{"compound": "OH-terminated SiO2(101) (α-cristobalite, single silanols, 4.9 OH nm⁻²)", "system": "etch step (*O)3SiH + HCl(g) → (*O)3SiCl + H2(g) (HCl replacing H), lateral cell size: 1.63 nm²", "method": "HSE06-D3(BJ)//r2SCAN+rVV10", "computed HOMO–LUMO gap of the thin slab before the step, including surface states [eV]": 7.73, "highest occupied level of the slab relative to the vacuum level before reaction [eV]": -9.00, "LUMO level of the slab before the etch step (E_vac = 0) [eV]": -1.27, "computed E_gap (thin slab, incl. surface states, TS) [eV]": 6.35, "computed thin-slab E_gap incl. surface states after reaction and desorption of any volatile product [eV]": 7.63, "highest occupied orbital energy ε_HOMO of the slab relative to E_vac (post-step, any volatile product removed) [eV]": -9.05}
{"compound": "bare Si(100), with buckled dimers (p(2×2))", "system": "etch step PF3(g) → F (on 1 Si) + PF2 (on 1 Si) (PF3 breaking its P-F bond), 1.18 nm² cell", "method": "HSE06-D3(BJ)//r2SCAN+rVV10", "remark": "its k-points omit Γ, so the gap may be too wide", "computed HOMO–LUMO gap of the thin slab before the step, including surface states [eV]": 0.80, "highest occupied level of the slab relative to the vacuum level before reaction [eV]": -5.51, "LUMO level of the slab before the etch step (E_vac = 0) [eV]": -4.71, "computed E_gap (thin slab, incl. surface states, TS) [eV]": 0.87}